Calculated properties

monoclinic HfO₂, Mo_Hf, charge -3, spin 1/2, about C1 symmetry, nucleus: Hf with 7 O at 2.04 to 2.26 Å, 3.82 Å from the atom with the most spin by r2SCAN on HSE06 geometries (remark: hardly checked against measurements for such a metal; this charge is never the stable one; the isotropic part lacks core polarization) -> ¹⁷⁷Hf Fermi contact hyperfine interaction 8.86 MHz, ¹⁷⁷Hf anisotropic hyperfine parameter b (A∥ = a + 2b) 0.43 MHz